Calculated properties

1. missing O atom with H added, near the boundary of amorphous Hf$_{0.5}$Zr$_{0.5}$O$_2$ on amorphous SiO$_2$, z = 0.3 Å into amorphous Hf$_{0.5}$Zr$_{0.5}$O$_2$, with z = 0 at interface 1: HSE06 (remark: one site in one model; includes a wider rearrangement of the stack; its depth differs with its charge; this method missed its lab check) E(+1/-1) − E$_V$, with E$_V$ of amorphous Hf$_{0.5}$Zr$_{0.5}$O$_2$ 3.96 eV
2. Si$_{0.5}$Ge$_{0.5}$(100)-p(2×2) (clean, asymmetric-dimer model), Zn atom (bonded to 2 C, and to Ge of the surface) of intact adsorbed ZnEt2, adsorbate coverage of 0.82 per nm²: HSE06 ΔSCF on r2SCAN+rVV10 geometries (remark: its lab check passed, but had no case like this; one random arrangement of the alloy; its calibration, in a metal, may not carry over; at best metastable, as a reacted form is lower) Zn 2p3/2 BE (vs. E$_{vac}$ of the adsorbate-free surface, one-point calibration to experiment) 1026.24 eV
3. GaSb, vacant Sb site (VSb), spin-polarized, total moment 1 μB at charge state 0 and 0 μB at charge state -1: HISS (remark: one charge is never the lowest (negative U); the same atoms are lower as another defect; such values missed their lab check) vertical optical ionization energy, hole to the valence band, initial charge state 0 1.07 eV
4. a 4-layer stack of H-MoTe2 in AbA CaC AcA CaC stacking, sites lettered from the bottom, anions in capitals: rev-vdW-DF2 (remark: not checked against measurements; sensitive to the choice of valence shells) interlayer binding energy per interface 23.63 meV/Å^2
5. cubic SiC [F-43m, no. 216], Si-site Ni at the 90° C-core Shockley partial, Burgers vector 1/6⟨112⟩, line along ⟨110⟩, glide plane (111), core structure: glide set, with the double-period reconstruction, one defect per 12.3 Å of line: r²SCAN (remark: this method missed its lab check in Si) defect–dislocation binding energy at midgap E$_F$, q = 0 at the core and q = -1 in the bulk, positive for attraction 1.40 eV, segregation energy to the dislocation for charge state 0, sign chosen so that positive means attraction 1.40 eV, segregation energy to the dislocation for charge state -1, sign chosen so that positive means attraction 1.26 eV
6. low-density amorphous structure of InGaZnO$_4$ at 4.75 grams per cubic centimetre, In atom (neighbours O at 2.05, 2.08, 2.09 and 2.13 Å; H at 2.33 Å; nearest metal Ga at 3.08 Å; 2.27 Å from the defect) at an O vacancy holding one H (charge 0; as H on metal; the missing O was bonded to 2 In and 1 Ga; nearest metals Ga at 1.8 Å, In at 2.3 Å, Zn at 2.9 Å, In at 3.0 Å and Ga at 3.1 Å): r²SCAN (remark: a learned potential made the glass; this form is never the stable one in HSE06) site-projected s spin magnetisation (PAW sphere) 0.003 electrons, on-site p spin magnetisation within the PAW radius 0.000 electrons, d component of the site-projected spin magnetisation (PAW sphere) 0.000 electrons
7. 2×1-reconstructed (100) face of silicon with one hydrogen atom chemisorbed on every dimer atom, band of the umbrella of CH3 bonded to C (one mode per cell) at the reacting site after the step Si-H* + Si(nPr)(OMe)3 → Si-Si(nPr)(OMe)2* + MeOH, computational cell 1.2 nm² in area: rev-vdW-DF2 (remark: not checked against measurements; the product may have lower forms) infrared intensity I$_⊥$ (per cell, field perpendicular to the surface plane) 1.2 km/mol
8. amorphous gallium-zinc oxide (5:1 Ga:Zn), O atom (bonded to 2 Ga and 1 Zn; 3.21 Å from the defect) (the higher in coupling of 2 such) at an O vacancy holding one H (charge -1; as H on metal; the missing O was bonded to 3 Ga; nearest metals Ga at 1.6 Å, Ga at 1.7 Å, Ga at 2.1 Å, Ga at 3.2 Å and Ga at 3.6 Å): LAK on r2SCAN geometries (remark: such values missed their lab check; a learned potential made the glass; metals trap two of the electrons; the sign means little, as η is near 1) ¹⁷O QCC (C_Q) 4.95 MHz
9. polar o-HfO$_2$ with 6.25% of the cations replaced by In and 1.56% of the O sites left vacant as compensation, ε = -2% (biaxial), (001) film, Hf$_{30}$In$_2$O$_{63}$ SQS supercell, uniform P reversal along the tetragonal-mediated path: r2SCAN+rVV10 (remark: this method missed its lab check; real films switch at far lower fields) E$_c$,int from the path's maximum slope, forward direction 15.9 MV/cm, intrinsic E$_c$ from the steepest slope of the path (backward) 17.5 MV/cm
10. A-La$_2$O$_3$, Ge replacing La (GeLa), spin-polarized, total moment 0 μB at charge state +1 and 1 μB at charge state 0: DD-r2SCAN (remark: one charge is never the lowest (negative U); such values missed their lab check) lattice relaxation energy in charge state +1, starting from the relaxed structure of charge state 0 2.06 eV, Huang–Rhys S of the final charge state +1 after a vertical transition at the geometry of charge state 0 60, effective phonon energy ħΩ in charge state +1, along the +1/0 configuration coordinate 32 meV, effective phonon energy ħΩ in charge state 0, along the +1/0 configuration coordinate 32 meV
11. hydroxylated monoclinic ZrO2(-111), with 4.5 bridging OH per nm², surface O atom (bonded to 3 Zr, and to Zr of the adsorbate; 1.1 Å below the adsorbate-free surface's top heavy atom) beside the adsorbed product of the step O-H* + ZrBr4 → O-ZrBr3* + HBr, coverage 0.75 per nm²: r2SCAN+rVV10 (remark: the product may have lower forms) smallest bonded O–Zr distance 2.16 Å, maximum O–Zr bond length 2.35 Å, length of the O-Zr bond to the adsorbed species 2.12 Å
12. the reaction Mo(PhEt)2* → Mo(cyclo[C(CHCH3)CHCHCHCHCH])(PhEt)* + H* on Mo(110) precovered with 9.1 CO per nm², 1.75 nm² cell, PhEt: ethylbenzene: optB88-vdW//rev-vdW-DF2 (remark: the same calculation in rev-vdW-DF2 missed its lab check on clean surfaces' barriers; includes a transfer of charge that depends on the cell, and is probably overstated) energy barrier for the surface reaction from the adsorbed initial state 1.03 eV
13. reaction Ru(Me-amd)2(CO)2* → Ru(CH3NC(CH3)NCH2)(Me-amd)(CO)2* + H* on Ru(0001) precovered with 10.1 H per nm², 1.59 nm² cell, Me-amd: N,N'-dimethylacetamidinate: harmonic transition-state theory on optB88-vdW//rev-vdW-DF2 (remark: the same calculation in rev-vdW-DF2 missed its lab check on clean surfaces' barriers; a stray imaginary mode, so a lower structure may lie near; the search may have missed a lower arrangement of the layer; may be too fast, as any rise to the separated fragments isn't counted) log10 of the forward rate coefficient in s⁻¹ at 200 °C 7.3, log10 of the forward rate coefficient in s⁻¹ at 300 °C 8.4, log10 of the forward rate coefficient in s⁻¹ at 400 °C 9.2
14. SiFCH$_3$/Pt(111): r2SCAN+rVV10//rev-vdW-DF2 (remark: the same calculation in rev-vdW-DF2 missed its lab check) formation energy relative to CH$_4$(g), SiH$_4$(g), HF(g) and H$_2$(g) -3.42 eV
15. transition state of the gas-phase reaction RuCp2 + Si(NH2)4 → Ru(NH2)Cp + Si(NH2)3(cyclo[CHCHCHCHCH]), singlet path, step 1 of 2; second reactant: a molecular model of an amino group; surface modeled: silicon nitride: ωB97X-D3(BJ) unsigned imaginary frequency ν$_i$ 94 cm^-1
16. α-cristobalite SiO$_2$(101) surface with 4.9 single silanol groups per nm², C atom (in C3H9O3Si; bonded to 3 H and Si; one of 2 alike) of the adsorbed product of the step O-SiMe3* + O3 → O-SiMe2(OOOMe)* (earlier: SiMe3(NMe2) binds at O-H and loses NMe2 as HNMe2), adsorbate coverage of 0.61 per nm²: PBEsol ΔSCF on r2SCAN+rVV10 geometries (remark: not checked against measurements; the product may have lower forms) C 1s core-electron binding energy (CEBE) relative to that of C with 3 H and one Si as bonded neighbours in the free Me3SiNMe2 molecule 0.15 eV
17. gas-phase reaction Pt(CH$_3$)(OH)(CO)$_2$ + H$_2$O → Pt(OH)$_2$(CO)$_2$ + CH$_4$: transition-state theory with Eckart tunneling on PBE0-D3(BJ)//ωB97X-D3(BJ) (remark: the same calculation in ωB97M-V missed its lab check on rates) log₁₀[k$_∞$(100 °C)/(cm³ molec⁻¹ s⁻¹)] -40.4, log₁₀[k$_∞$(200 °C)/(cm³ molec⁻¹ s⁻¹)] -35.0, log₁₀[k$_∞$(300 °C)/(cm³ molec⁻¹ s⁻¹)] -31.3, log₁₀[k$_∞$(400 °C)/(cm³ molec⁻¹ s⁻¹)] -28.6
18. zircon-type HfSiO$_4$, pair made of B replacing Si and B replacing Si (BSi–BSi), charge -1, spin 1/2, about C1 symmetry, nucleus: O with 1 B at 1.50 Å and 2 Hf at 2.08 to 2.22 Å, 2.86 Å from the atom with the most spin: r2SCAN on HSE06 geometries (remark: this charge is never the stable one) quadrupolar coupling constant χ of oxygen-17 -3.30 MHz, spin-up minus spin-down electron count in the atom's Voronoi cell 0.044 electrons
19. Ta at the Σ7 (111) twist grain boundary in fcc Cu, substituting for Cu, 0.86 solute atoms per nm²: PBEsol + Landauer transport (remark: the same calculation in r2SCAN missed its lab check on pure metals' clean boundaries; the solute changed the boundary's structure; may not be converged) excess specific resistance relative to the clean boundary 0.115 fΩ m², ASR (area-specific resistance) 0.221 fΩ m², average probability of electron reflection 19.8 %, conductance per area from the Landauer formula 0.8950 ×10¹⁵ S/m²
20. amorphous InGaZnO_x (In/Ga/Zn molar ratio 1/3/6), O atom (bonded to 1 Ga and 3 Zn; 3.11 Å from the defect) at an O vacancy with one H 4.0 Å away (charge -1; as H on metal; the missing O was bonded to 2 Ga and 2 Zn; the metals nearest to the vacant site are Ga at 1.3 Å, Zn at 1.8 Å, Zn at 2.0 Å, Zn at 3.1 Å and Ga at 3.6 Å): r²SCAN (remark: not checked against measurements; a learned potential made the glass; metals trap two of the electrons, and in HSE06 such forms are almost never as stable as charge +1; includes a lasting rearrangement of the glass; without the cell's charged background, about 0.2 eV higher per unit of positive charge; with the core hole its sign may differ) O 1s XPS binding energy shift (initial-state approximation) referenced to the mean of all O sites in the defect-free film 0.23 eV, O 1s binding energy shift in the initial-state approximation, relative to the same atom without the defect 0.24 eV
21. baddeleyite-type HfO$_2$, pair made of Nb replacing Hf and Si replacing Hf (NbHf–SiHf), spin-polarized, total moment 1 μB at charge state +2 and 0 μB at charge state +1: HSE06 (remark: the same atoms are lower as another defect; such energies were too low in their lab check) vertical emission energy for recombination of a conduction band electron with the defect in charge state +2 3.70 eV
22. SiH$_4$ adsorbed on the silicon-terminated (112) face of tetragonal MoSi$_2$ already covered with 6.5 bromine atoms per square nanometer, slab area 1.24 × 10⁻¹⁴ cm² per cell: rev-vdW-DF2 (remark: this method missed its lab check on clean surfaces; the surface itself rearranges; the layer has a lower arrangement that the search missed) energy of adsorption (negative = exothermic) -0.22 eV, change in E$_{ads}$ with respect to the pristine surface (positive = less strongly bound) 0.00 eV
23. ordered Hf$_{0.5}$Zr$_{0.5}$O$_2$ [Cmmm, no. 65], Pd replacing Hf (PdHf): DD-RSH-CAM (remark: less sure for a partly filled d or f shell) ε(2-/3-) − E$_v$ 4.82 eV, E$_c$ − ε(2-/3-) 1.70 eV, ε(3-/4-) − E$_v$ 5.77 eV, E$_c$ − ε(3-/4-) 0.75 eV
24. amorphous InGaZnO_x (In/Ga/Zn molar ratio 5/1/6), H atom (neighbours Ga at 1.82 Å (which has 3 O), In at 1.88 Å (4 O); nearest O at 2.58 and 2.60 Å) at an O vacancy holding one H (charge -1; as H on metal; the missing O was bonded to 2 In and 1 Ga; nearest metals Ga at 1.6 Å, In at 1.7 Å, In at 2.4 Å, Zn at 3.3 Å and Zn at 3.7 Å): r²SCAN (remark: such values missed their lab check, which had only other elements; a learned potential made the glass; it may ionize in a larger cell; metals trap two of the electrons, and in HSE06 such forms are almost never as stable as charge +1) C_Q(²H) 0.053 MHz, quadrupolar asymmetry parameter η$_Q$ 0.28
25. short-circuited IrO$_2$(101)/P4mm-PbZr$_{0.5}$Ti$_{0.5}$O$_3$(001)/IrO$_2$(101) heterostructure with O-terminated IrO$_2$ at both interfaces, 11 cation planes thick, ending in PbO, ordered alloy, rutile IrO2 strained to fit the film, single domain: RPBE on r2SCAN+rVV10 geometries (remark: not checked against measurements; the electrode is strained by up to 5.9%; an interface reacted) out-of-plane electric field in the film (negative when opposite to the polarization) -2.1 MV/cm
26. acetylacetone (enol) adsorbed on β-Si3N4(10-10) with 4.5 NH2 and 4.5 NH per nm², adsorbed without dissociation, 0.76/nm²: HSE06-D3//r2SCAN+rVV10 (remark: not checked against measurements; at best metastable, as a reacted form is lower in r2SCAN+rVV10) adsorption energy, defined as E(adsorbate/surface) − E(surface) − E(free adsorbate) -0.94 eV
27. Al(C$_2$H$_5$)Cl* → AlCl* + C$_2$H$_5$* on the Al/Cu-terminated η2-CuAl(001) surface, indexed with b < c < a: harmonic transition-state theory on rev-vdW-DF2 (remark: this method missed its lab check on barriers) log10 of the forward rate coefficient in s⁻¹ at 200 °C 6.1, log10 of the forward rate coefficient in s⁻¹ at 300 °C 7.2, log10 of the forward rate coefficient in s⁻¹ at 400 °C 7.9, 300 °C reverse rate constant per site at unit coverages, log10(k/s⁻¹) 7.3
28. Rh substituting for one Co atom at a depth of 3.0 Å in Co/Si-terminated CoSi(100): r2SCAN+rVV10 on rescaled rev-vdW-DF2 geometries (remark: the same calculation in rev-vdW-DF2 missed its lab check on pure metals; the slab may have a lower magnetic state) ΔE$_{seg}$ (this site minus the equivalent site at 4.3 Å depth) -0.08 eV
29. amorphous indium-zinc oxide (5:1 In:Zn), O atom (bonded to 3 In and 1 Zn; to 2 In and 1 Zn without the defect; 2.69 Å from the defect) at an O vacancy (charge +2; the missing O was bonded to 2 In and 1 Zn; nearest metals Zn at 2.3 Å, In at 2.5 Å, In at 2.9 Å, Zn at 3.2 Å and In at 3.2 Å): r²SCAN (remark: such values missed their lab check; a learned potential made the glass) ¹⁷O QCC (C_Q) -3.77 MHz, quadrupolar asymmetry parameter η$_Q$ 0.47
30. cubic BeTe [F-43m, no. 216], under (111)[-1-12] shear, all other stress components relaxed: RPBE Cauchy shear stress at 1.4% shear strain 0.48 GPa, Cauchy shear stress at 3.5% shear strain 1.23 GPa, Cauchy shear stress at 7% shear strain 2.55 GPa, Cauchy shear stress at 10.5% shear strain 3.92 GPa, Cauchy shear stress at 14% shear strain 5.32 GPa, Cauchy shear stress at 17.5% shear strain 6.68 GPa
31. ferroelectric orthorhombic (Pca2_1) HfO$_2$ with 1.56% uncompensated oxygen vacancies (per O site), (001) film at 0% biaxial strain, Hf32O63 cell, lowest unconstrained path found for polarization reversal in 32 formula units: LDA (remark: not checked against measurements; a path that begins at a vacancy wasn't tried) ferroelectric switching energy barrier 36.1 meV per formula unit
32. gaseous AlH(NHtBu), name: (tert-butylamido)hydridoaluminium: G0W0@ωB97X-D3(BJ)//ωB97X-D3(BJ) (remark: not checked against measurements) vertical ionization energy from occupied level 1 (counted from the HOMO, degenerate levels as one) 7.7 eV, vertical ionization energy from occupied level 2 (counted from the HOMO, degenerate levels as one) 9.1 eV, vertical ionization energy from occupied level 3 (counted from the HOMO, degenerate levels as one) 11.1 eV, vertical ionization energy from occupied level 4 (counted from the HOMO, degenerate levels as one) 11.4 eV, vertical ionization energy from occupied level 5 (counted from the HOMO, degenerate levels as one) 12.0 eV, vertical ionization energy from occupied level 6 (counted from the HOMO, degenerate levels as one) 12.2 eV